Calculated properties

DFT-HSE06 gives Ba₃Cu₂ScInO₅Te₂ (Cmmm, orthorhombic) a formation energy of -2.10 eV per atom.

DFT-r2SCAN predicts that ordered SrHf₀.₅Ti₀.₅O₃ (P2₁/c, monoclinic) has an electronic permittivity by r2SCAN of 4.75.

G₀W₀@r2SCAN (with r2SCAN's spin-orbit coupling added) predicts that MoTe6O6F30 (P-1) has a calculated least direct gap by G0W0 with spin-orbit coupling of 5.38 eV and a calculated excess of the least direct gap over the band gap by G0W0 with spin-orbit coupling of 0.00 eV.

DFT-r2SCAN gives an interstitial helium atom (Heᵢ) in Ca₆FeCrN₆ (R3, rhombohedral) a binding energy of one added He atom of -0.24 eV, a volume that one added He atom takes up of 0.9 Å³ and a change of the cell's net moment with one He atom added of 0.00 μB.

DFT-r2SCAN predicts that Ta13C12Sb2 (P-3m1) has a formation energy of -0.62 eV per atom.

DFT-r2SCAN predicts that YCu₈ (R3̄m, rhombohedral) has a density of 8.20 g/cm³, an energy above competing phases of 30 meV/atom, a cohesive energy of 4.02 eV/atom and a states at Fermi level of 0.43 per eV per atom.

PBEsol against the same mixture relaxed again gives KLiPt4Al8 (R-3m) (compare: mixture) an energy in PBEsol above the mixture of its competing phases of 53 meV per atom.

DFT-r2SCAN predicts that Lu₂CuAl (P4/mmm, tetragonal) has a net magnetic moment of 0.00 μB per atom.